DFT results

Compound	Space group	Functional	Result
Ca9Y3Co4O24	P1, triclinic	r2SCAN+U shifted to the HSE06 gap	refractive index (589 nm, 17° from c) 2.71; refractive index for 589 nm light polarised at an angle of 17° to the a-axis 3.12; index of refraction at 589 nm along a principal axis tilted 21° from b 3.51
TlAg2YBr6	R3, rhombohedral	r2SCAN+rVV10 shifted to the HSE06 gap	refractive index n (λ → ∞) 2.03; electronic dielectric constant 4.10; refractive index at 589 nm 2.09; optical birefringence (λ → ∞) 0.007; birefringence at 589 nm 0.007; constringence 21
Tl5Ce2Br12	C2/m, monoclinic	r2SCAN+U	⟨q_Bader⟩(Tl) 0.76 e; ⟨q_Bader⟩(Ce) 1.98 e; ⟨q_Bader⟩(Br) -0.65 e
RbTl2Sn2Cl7	Imm2, orthorhombic	r2SCAN+rVV10	enthalpy of formation -1.4 eV per atom
Ni6Pt2Ge	C2/m, monoclinic	r²SCAN	μ_0M 0.41 T; spin polarization P at the Fermi energy -57 %
Ca2HfVO6	P21/c, monoclinic	r2SCAN+U	elastic tensor component C11 290 GPa; elastic tensor component C12 149 GPa; elastic tensor component C13 99.9 GPa; elastic tensor component C22 307 GPa; elastic tensor component C23 103 GPa; elastic tensor component C33 328 GPa
TiCu2Zn4	Cmmm, orthorhombic	r²SCAN	average Bader volume of Ti 11.2 Å³; average Bader volume of Cu 14.5 Å³; average Bader volume of Zn 13.8 Å³
PuO2(IO3)2	P21/c, monoclinic	r2SCAN+rVV10	NN Pu–O separation 1.75 Å; NN I–O separation 1.80 Å
Ca3NiPd8	R-3m, rhombohedral	r²SCAN	cell volume per atom 18 A^3/atom
TiNbO4(OH)	Pnma, orthorhombic	r2SCAN+rVV10	enthalpy of formation -2.7 eV per atom
Sr3In8	Immm, orthorhombic	r²SCAN	Fermi-level DOS projected onto Sr 4d orbitals (per eV per Sr atom) 0.39; Fermi-level DOS projected onto In 5s orbitals (per eV per In atom) 0.041; Fermi-level DOS projected onto In 5p orbitals (per eV per In atom) 0.30
Sr4ZnIr3O12	P-1, triclinic	r²SCAN	⟨q_Bader⟩(Sr) 1.64 e; ⟨q_Bader⟩(Zn) 1.44 e; ⟨q_Bader⟩(Ir) 1.91 e; ⟨q_Bader⟩(O) -1.14 e
Ca2IrGa2	C2/m	r²SCAN	real relative permittivity (n² − k²) at 633 nm -0.87; imaginary part of the relative permittivity at 633 nm 16
La2Sn3Bi3	Pmmm, orthorhombic	r2SCAN+rVV10	CIE L* 85; color coordinate a* -1; b* (CIELAB color) 2; CIE 1976 a,b chroma 2
Hf2FeCu3Al2	P3m1, trigonal	r²SCAN	Fermi-level DOS projected onto Hf 5d orbitals (per eV per Hf atom) 0.77; Fermi-level DOS projected onto Fe 3d orbitals (per eV per Fe atom) 0.56; Fermi-level DOS projected onto Cu 3d orbitals (per eV per Cu atom) 0.12; Fermi-level DOS projected onto Al 3p orbitals (per eV per Al atom) 0.33
MgTe2 (magnesium ditelluride)	Pnnm, orthorhombic	r2SCAN+rVV10	splitting of the top two valence bands 0.00 eV
C5H6OS	P212121, orthorhombic	r2SCAN+rVV10	O-site V_zz 17.2 ×10²¹ V/m²; O quadrupolar asymmetry parameter η_Q 0.82; magnitude of e²qQ/h at the O site 10.6 MHz; highest-frequency O NQR line 2.90 MHz; S-site V_zz 16.4 ×10²¹ V/m²; S quadrupolar asymmetry parameter η_Q 0.52
FeRu2O6	P42/mnm, tetragonal	r2SCAN+U	⟨q_Bader⟩(Fe) 1.95 e; ⟨q_Bader⟩(Ru) 2.05 e; ⟨q_Bader⟩(O) -1.01 e
Mn4P3	C2/m	r²SCAN	cell volume per atom 14 A^3/atom
Mn3Ni12Cu	P4/mmm, tetragonal	r²SCAN	⟨q_Bader⟩(Mn) 0.68 e; ⟨q_Bader⟩(Ni) -0.17 e; ⟨q_Bader⟩(Cu) 0.03 e
CoPd2Se2	Ibam, orthorhombic	r²SCAN	elastic tensor component C44 44.5 GPa; elastic tensor component C55 40.5 GPa; elastic tensor component C66 44.2 GPa
PdPtCu2	Fm-3m	r²SCAN	average Bader volume of Pd 15.0 Å³; average Bader volume of Pt 17.7 Å³; average Bader volume of Cu 10.3 Å³
ZrCoAl4	Pmma	r²SCAN	NN Co–Al separation 2.26 Å; NN Zr–Co separation 2.80 Å
CaPd12Sn3	P4/mmm, tetragonal	r²SCAN	g(E_F) 0.39 per eV per atom